DFT results

Compound; Space group; Method; Result
CsPb(CO₃)F; P6̄m2; HSE06; "high-frequency dielectric constant 3.02; refractive index n 1.74; optical anisotropy Δn 0.130; sub-bandgap reflectance 0.073; αe 12.2 Å³ per formula unit"
BaTa₂O₆; Pbam; HSE06; "high-frequency dielectric constant 4.24; refractive index n 2.06; optical anisotropy Δn 0.158; sub-bandgap reflectance 0.120; αe 15.4 Å³ per formula unit"
Bi2ScCrO6; P21/c; HSE06; "high-frequency dielectric constant 6.07; refractive index n 2.46; optical anisotropy Δn 0.044; sub-bandgap reflectance 0.179; αe 18.5 Å³ per formula unit"
TlBa₂CuHgO₅; I4mm; HSE06; "high-frequency dielectric constant 6.93; refractive index n 2.63; optical anisotropy Δn 0.173; sub-bandgap reflectance 0.202; αe 28.0 Å³ per formula unit"
SrSbF₅; Pbcm; HSE06; "high-frequency dielectric constant 2.43; refractive index n 1.56; optical anisotropy Δn 0.039; sub-bandgap reflectance 0.048; αe 8.35 Å³ per formula unit"
half-Heusler LiMgBi; -; HSE06; "high-frequency dielectric constant 10.1; refractive index n 3.17; optical anisotropy Δn 0.000; sub-bandgap reflectance 0.271; αe 13.8 Å³ per formula unit"
Au₃TaTe₄; P4̄3m; r²SCAN and r²SCAN+rVV10; "high-frequency dielectric constant 9.64; ε_ionic 0.95; refractive index n 3.10; optical anisotropy Δn 0.000; sub-bandgap reflectance 0.263; αe 42.5 Å³ per formula unit"
Lu₂MoO₆; C2/c; HSE06; "high-frequency dielectric constant 4.24; refractive index n 2.06; optical anisotropy Δn 0.076; sub-bandgap reflectance 0.120; αe 13.6 Å³ per formula unit"